Calculated properties

Within DFT (r2SCAN), hexagonal Be (space group P63/mmc) (in tension along [2-1-10], other stresses relaxed) (remark: not checked against measurements) is found to have a nominal tensile strain at the stress maximum of 13.8 %.